Task: estimate the GGA-PBEsol result for the V_Cu⁰ defect in tetragonal CuO (copper(II) oxide) (P4₂/mmc) (under +1.5% of biaxial strain in the (001) plane, 32-atom cell, Cu-rich) (remark: doubtful).
Answer: defect formation energy 1.45 eV